DFT results

amorphous In-Ga-Zn-O (In:Ga:Zn = 2:3:1), O atom (bonded to 1 In and 2 Ga; 2.79 Å from the defect) at interstitial H (charge -1; as H on metal; nearest metals In at 1.9 Å, In at 1.9 Å, In at 2.8 Å, Ga at 3.0 Å and Ga at 3.1 Å); r²SCAN (remark: such values missed their lab check; a learned potential made the glass; usually not the lowest form at this charge; includes a lasting rearrangement of the glass); quadrupole coupling C_Q of ¹⁷O 5.53 MHz; field-gradient asymmetry η 0.53
the transition state of the gas-phase protolysis RuOClF3 + HCl → RuOCl2F2 + HF, singlet path; ωB97X-D3(BJ); Ru-F distance (breaking bond) 2.00 Å; Ru-F Mayer bond order (breaking bond) 0.54; H-Cl distance (breaking bond) 1.42 Å; H-Cl Mayer bond order (breaking bond) 0.66; Ru-Cl distance (forming bond) 2.55 Å; Ru-Cl Mayer bond order (forming bond) 0.56
wurtzite AlN (P6₃mc), gallium–vacancy complex (Ga(Al)–V(Al)), total spin moment of 3 μB in the 0 charge state and 2 μB in the -1 charge state; HISS; mass-weighted displacement ΔQ between the charge states (0/-1) 1.25 amu^½ Å; largest displacement of an atom between the charge states (0/-1) 0.12 Å
Cu(acac)2 adsorbed on Al-terminated θ-CuAl2(001) precovered with 10.9 O per nm², 1.83 nm² cell, acac: acetylacetonate; RPBE//rev-vdW-DF2 (remark: the same calculation in rev-vdW-DF2 missed its lab check on clean surfaces; the surface itself rearranges; the layer rearranges into a lower form than its reference; an adsorbed state may be short-lived; it may split as it lands; the layer has a lower arrangement that the search missed; the clean surface was searched harder than the layer; it binds differently on the clean surface); change in adsorption energy from the clean surface (positive if weaker) 0.46 eV
Q³ α-cristobalite SiO₂(101) surface (4.9 SiOH nm⁻²), band of the antisymmetric C-H stretch of CH3 bonded to O (6 modes per cell) at the reacting site after the step O-H* + Si(nPr)(OMe)3 → O-Si(OMe)3* + C3H8, cell covering 1.6 square nanometres; GGA-PBEsol (remark: not checked against measurements; the product may have lower forms; rough, from few k-points); infrared intensity (per cell, summed over both in-plane directions) 37 km/mol
interstitial hydrogen in amorphous aluminum tin zinc oxide (Al:Sn:Zn = 1:2:4), 4-site average, 2 Zn around the site; HSE (remark: a learned potential made the glass; not checked against measurements; in r2SCAN it would probably ionise first at some sites); lowest single-hop barrier (charge -1, H moves among the metals) 0.82 eV
combined attack of HF and H₃O⁺ on a GaCl₂(H₂O)-OGa(OH)₂(H₂O) cluster representing Ga₂O₃ with Ga–O bond rupture in aqueous medium, microsolvated by 3 additional H2O, c(preassociated etchant) = 1 mol/L, entering ligand first adds to the metal center; ωB97M-V/SMD//B3LYP-D4 (remark: this method missed its lab check; the change with temperature is unreliable; rough, as its top isn't a saddle; the metal has fewer neighbors than in many solids, so may react far more easily than its film; the metal may hold too few waters; ωB97M-V's barriers on metals are below measured ones; forms with a further bridge, which can be much lower, were left out); Gibbs energy barrier at 80 °C (largest rise from the reactants or any minimum reached first) 25.5 kJ/mol; log10 of the Eyring rate per bond in s⁻¹ (80 °C, 1 mol/L of preassociated etchant) 9.1
unsupported 6-cation-layer (100) slab cleaved from ferroelectric o-ZrO₂ (Pca21), c as the polar axis, adsorbate-free 1×2 supercell of area 51 Å² containing 2 Sm_Zr and 1 V_O, dopants in the first cation layer from the surface; PBEsol on r²SCAN+rVV10 geometries (remark: the same calculation in r2SCAN+rVV10 missed its lab check; the doped film is only metastable; the doped film is only metastable with the dopants in the middle; includes a rearrangement of a face with the dopants in the middle); segregation energy from the film's middle (negative if favorable) -0.619 eV per Sm